With rev-vdW-DF2, we obtain for the H-elimination step cyclo[CCCH₂CH₂CH(O)CCH₂CH]* → cyclo[CCCH₂CH₂CH(O)CCHCH]* + H* on an Ir(100) slab a transition-state C–H bond length for the bond being broken of 1.64 Å, a transition-state imaginary-mode wavenumber with immobile slab atoms, sign dropped of 819 cm^-1, a net atomic Bader charges summed over the adsorbate in the transition state of -0.91 e and a ZPE correction to Ea,fwd of -0.17 eV.
With dielectric-dependent range-separated hybrid r2SCAN, we obtain for a vacancy of Pt beside an adatom of H in free-standing monolayer 1T-PtSe2 a most stable charge state for EF at midgap of 0.00 e, a largest stable q (signed) of 1 e and a lower end of the range of stable charges of -1 e.